DFT results

orthorhombic BaCaTi2O6 (#38) / PBE / volume 12.6 Å³/atom
CdHgZn3S5 (R3m), -1.5% biaxial strain in the (11-20) plane / Stillinger-Weber (force field) / strain-induced change in total energy 4.420 meV/atom / mean in-plane stress σ_∥ (positive = tensile) -2.222 GPa
monoclinic SnSi5 (#11), -1% biaxial strain parallel to (001) / PBEsol / volume 21.8 Å³/atom
GeBi2Te4, free-standing 2D crystal / PBEsol (remark: doubtful) / conduction band minimum below the vacuum level 4.25 eV
InSnTe2 (P4/mmm), -0.5% biaxial strain in the (001) plane / r²SCAN (remark: without LO-TO splitting) / highest phonon wavenumber at q = 0 (without LO–TO splitting) 94 cm-1
monoclinic SiGeN2O (#9) / PBE+D3(BJ) (remark: doubtful) / orientationally averaged effective hole mass (harmonic average) 5.517 m0
orthorhombic Rb3PdMnO4 (#63) / PBE+U / magnetic moment 0.00 μB per atom
cubic double perovskite Cs2AgInI6 / HSE06 / calculated direct band gap 0.164 eV